DFT results

HfO$_{2}$ in No. 29, In$_\text{Hf}$ defect, charge +1, spin 1, about C1 symmetry, nucleus: O with 2 Hf at 2.03 to 2.14 Å, 1 O at 2.34 Å and 1 In at 2.44 Å, 2.97 Å from the atom with the most spin / r²SCAN on HSE06 geometries (remark: a lower, rearranged state exists; the electron may be partly the host's own; in a test radical the isotropic part was over 25% off the all-electron value) / isotropic hyperfine interaction with the oxygen-17 nucleus -32.9 MHz / electron–nuclear dipolar coupling constant T for ¹⁷O (A∥ = A$_{iso}$ + 2T) -38.2 MHz
α-Al$_{2}$O$_{3}$ in No. 167, Y$_\text{Al}$–O$_\text{i}$, charge +1, spin 1/2, about C1 symmetry, nucleus: O with 3 Al at 1.85 to 1.98 Å and 1 Y at 2.31 Å, 3.34 Å from the atom with the most spin / PBEsol on HSE06 geometries / isotropic hyperfine interaction with the oxygen-17 nucleus -11.6 MHz / electron–nuclear dipolar coupling constant T for ¹⁷O (A∥ = A$_{iso}$ + 2T) -11.6 MHz / C$_{Q}$(¹⁷O) 2.21 MHz / integrated spin magnetization in the atom's Voronoi volume 0.071 electrons
beta-Ga$_{2}$O$_{3}$, Ir$_\text{Ga}$ defect, charge +2, spin 1, on the Ga site with 6 O at a mean 2.00 Å, about Cs symmetry, nucleus: O with 1 Ir at 1.91 Å and 2 Ga at 1.92 Å, 1.91 Å from the atom with the most spin / HSE06 / isotropic hyperfine interaction with the oxygen-17 nucleus -9.86 MHz / electron–nuclear dipolar coupling constant T for ¹⁷O (A∥ = A$_{iso}$ + 2T) -11.9 MHz / C$_{Q}$(¹⁷O) 5.25 MHz / electric field gradient asymmetry parameter 0.75 / integrated spin magnetization in the atom's Voronoi volume 0.199 electrons / s-projected spin magnetization within the atom's PAW sphere 0.004 electrons
monoclinic ZrO$_{2}$ in No. 14, Mo$_\text{Zr}$ defect, charge 0, spin 1, about C1 symmetry, nucleus: O with 3 Zr at 2.17 to 2.27 Å, 1 Mo at 2.20 Å and 1 O at 2.50 Å, 2.2 Å from the atom with the most spin / DD-PBE0 on HSE06 geometries / isotropic hyperfine interaction with the oxygen-17 nucleus 1.19 MHz / electron–nuclear dipolar coupling constant T for ¹⁷O (A∥ = A$_{iso}$ + 2T) 1.95 MHz / C$_{Q}$(¹⁷O) -1.77 MHz / integrated spin magnetization in the atom's Voronoi volume 0.022 electrons
HfZrO$_{4}$ in No. 7, Mg$_\text{Hf}$–Sr$_\text{Hf}$, polar orthorhombic phase, Hf and Zr in alternate (001) planes, charge -1, spin 1/2, about C1 symmetry, nucleus: O with 2 Zr at 2.11 to 2.22 Å, 1 Hf at 2.18 Å, 1 Mg at 2.24 Å and 1 O at 2.40 Å, 3.14 Å from the atom with the most spin / DD-PBE0 on HSE06 geometries (remark: this charge is never the stable one) / isotropic hyperfine interaction with the oxygen-17 nucleus -16.9 MHz / electron–nuclear dipolar coupling constant T for ¹⁷O (A∥ = A$_{iso}$ + 2T) -12.2 MHz / integrated spin magnetization in the atom's Voronoi volume 0.071 electrons
rocksalt MgO, B$_\text{Mg}$–Na$_\text{Mg}$, charge -1, spin 1/2, about Cs symmetry, nucleus: O with 1 B at 1.52 Å, 4 Mg at 2.08 to 2.44 Å and 1 Na at 2.19 Å, 1.52 Å from the atom with the most spin, mean of 2 alike / DD-PBE0 on HSE06 geometries / isotropic hyperfine interaction with the oxygen-17 nucleus -58.9 MHz / electron–nuclear dipolar coupling constant T for ¹⁷O (A∥ = A$_{iso}$ + 2T) -6.30 MHz / C$_{Q}$(¹⁷O) -4.90 MHz / integrated spin magnetization in the atom's Voronoi volume 0.044 electrons
B4 ZnO, Tc on Zn's site, charge +2, spin 1/2, about Cs symmetry, nucleus: O with 3 Zn at 1.95 to 1.97 Å and 1 Tc at 2.15 Å, 2.15 Å from the atom with the most spin / r²SCAN on HSE06 geometries (remark: the ground state is unsure; rough, as it's sensitive to the k-mesh; in a test radical the isotropic part was over 25% off the all-electron value) / isotropic hyperfine interaction with the oxygen-17 nucleus -0.56 MHz / electron–nuclear dipolar coupling constant T for ¹⁷O (A∥ = A$_{iso}$ + 2T) -1.65 MHz
alpha-quartz SiO$_{2}$, Ge$_\text{Si}$–Zr$_\text{Si}$, charge -1, spin 1/2, about C1 symmetry, nucleus: O with 2 Si at 1.61 to 1.62 Å, 3.2 Å from the atom with the most spin / HSE06 (remark: a lower, rearranged state exists) / isotropic hyperfine interaction with the oxygen-17 nucleus -9.41 MHz / electron–nuclear dipolar coupling constant T for ¹⁷O (A∥ = A$_{iso}$ + 2T) -1.13 MHz / C$_{Q}$(¹⁷O) -5.74 MHz / electric field gradient asymmetry parameter 0.18 / integrated spin magnetization in the atom's Voronoi volume 0.016 electrons / s-projected spin magnetization within the atom's PAW sphere 0.001 electrons
rutile TiO2 in P42/mnm, Co on Ti's site, charge +1, spin 1, about C1 symmetry, nucleus: O with 3 Ti at 1.87 to 2.01 Å, 2.79 Å from the atom with the most spin / HSE06 (remark: this charge is never the stable one) / isotropic hyperfine interaction with the oxygen-17 nucleus -2.00 MHz / electron–nuclear dipolar coupling constant T for ¹⁷O (A∥ = A$_{iso}$ + 2T) -1.67 MHz / C$_{Q}$(¹⁷O) -1.81 MHz / electric field gradient asymmetry parameter 0.88 / integrated spin magnetization in the atom's Voronoi volume 0.018 electrons / s-projected spin magnetization within the atom's PAW sphere 0.001 electrons